1. B migration along the Si⁰–Si²⁺–O path at the Si(001)/SiO2 interface (model A, entry 34, Si–Si distance 2.38 Å, Si–O–Si angle 142°): r²SCAN (VASP, relaxed, arrangements: 3) energy change ΔE of the diffusion jump -0.410 eV